Task: estimate the DFT (r2SCAN) result for KGe2N3 in Cmc21.
Answer: r2SCAN electronic dielectric constant 4.88

Q: What does DFT (r2SCAN) give for Ag₂BeGeSe₄ in I-4, tetragonal?
A: The r2SCAN electronic dielectric constant is 8.04.

Task: estimate the DFT (r2SCAN) result for high-temperature lanthanum borate.
Answer: r2SCAN electronic dielectric constant 3.49

Task: estimate the DFT (r2SCAN) result for CdCu₂Se₂SiTe₂ in Fmm2, orthorhombic.
Answer: r2SCAN electronic dielectric constant 9.75

Task: estimate the DFT (r2SCAN) result for Cu₂ZnSiS₄ (copper zinc silicon sulfide) in Pmn2₁, orthorhombic.
Answer: r2SCAN electronic dielectric constant 6.57

Q: What does DFT (r2SCAN) give for NaYS₂ (sodium yttrium sulfide) in R-3m, rhombohedral?
A: The r2SCAN electronic dielectric constant is 4.75.

Task: estimate the DFT (r2SCAN) result for LaNb₇O₁₂ in P2₁/c, monoclinic.
Answer: r2SCAN electronic dielectric constant 9.87

Task: estimate the DFT (r2SCAN) result for KLaSe₂ in R-3m, rhombohedral.
Answer: r2SCAN electronic dielectric constant 4.80

Task: estimate the DFT (r2SCAN) result for CaCd₇Te₈ in F-43m, cubic.
Answer: r2SCAN electronic dielectric constant 6.96

Q: What does DFT (r2SCAN) give for cristobalite-type boron arsenate?
A: The r2SCAN electronic dielectric constant is 2.89.

Task: estimate the DFT (r2SCAN) result for ZnAlSbTe in R3m.
Answer: r2SCAN electronic dielectric constant 9.06

Q: What does DFT (r2SCAN) give for GeHf₃O₈ in I-42m, tetragonal?
A: The r2SCAN electronic dielectric constant is 4.52.

Q: What does DFT (r2SCAN) give for AlCdSbTe in R3m, rhombohedral?
A: The r2SCAN electronic dielectric constant is 9.03.

As measured, FeSi2 (Cmce) has an electronic permittivity of 31.4.
Task: estimate the DFT (r2SCAN) result for beta-iron disilicide.
Answer: r2SCAN electronic dielectric constant 21.00

Task: estimate the DFT (r2SCAN) result for GeIn₂N₄Zn in I-42m, tetragonal.
Answer: r2SCAN electronic dielectric constant 7.02

Q: What does DFT (r2SCAN) give for Ba3Mo2O9 in R-3c?
A: The r2SCAN electronic dielectric constant is 4.13.

Task: estimate the DFT (r2SCAN) result for AuScSeS in P3m1.
Answer: r2SCAN electronic dielectric constant 10.58

Q: What does DFT (r2SCAN) give for 1:2 ordered perovskite barium magnesium niobate?
A: The r2SCAN electronic dielectric constant is 4.49.

Q: What does DFT (r2SCAN) give for Hf₂La₂O₅S₂ in I4/mmm, tetragonal?
A: The r2SCAN electronic dielectric constant is 4.85.

Q: What does DFT (r2SCAN) give for CdMoTeO₆ (cadmium telluromolybdate) in P-42₁m, tetragonal?
A: The r2SCAN electronic dielectric constant is 4.46.

Q: What does DFT (r2SCAN) give for Nb₂O₁₃Se₄ in P1, triclinic?
A: The r2SCAN electronic dielectric constant is 4.41.

Q: What does DFT (r2SCAN) give for O₄PbSi in I-4, tetragonal?
A: The r2SCAN electronic dielectric constant is 3.19.

Q: What does DFT (r2SCAN) give for calcium metaborate-I?
A: The r2SCAN electronic dielectric constant is 2.75.

Q: What does DFT (r2SCAN) give for CdCu₂S₂SiTe₂ in C2, monoclinic?
A: The r2SCAN electronic dielectric constant is 8.74.

Q: What does DFT (r2SCAN) give for CdGaPS in P3m1, trigonal?
A: The r2SCAN electronic dielectric constant is 7.35.

Task: estimate the DFT (r2SCAN) result for GeLiO₄Rh in Imma, orthorhombic.
Answer: r2SCAN electronic dielectric constant 4.55

Task: estimate the DFT (r2SCAN) result for Cs₂SeSnTe₂ in C2/m, monoclinic.
Answer: r2SCAN electronic dielectric constant 4.47

Q: What does DFT (r2SCAN) give for InScSe₃ in Cmc2₁, orthorhombic?
A: The r2SCAN electronic dielectric constant is 8.12.

Task: estimate the DFT (r2SCAN) result for Tl₂Te₃ (dithallium tritelluride) in C2/c, monoclinic.
Answer: r2SCAN electronic dielectric constant 16.19

Task: estimate the DFT (r2SCAN) result for ZnSnAsP in I212121.
Answer: r2SCAN electronic dielectric constant 11.94

As measured, SrTiO3 (perovskite, Pm-3m) has an electronic permittivity of 5.2.
Task: estimate the DFT (r2SCAN) result for SrTiO₃ (STO) in Amm2, orthorhombic.
Answer: r2SCAN electronic dielectric constant 5.50

Q: What does DFT (r2SCAN) give for CuGaMg₂Se₄ in I-4, tetragonal?
A: The r2SCAN electronic dielectric constant is 5.96.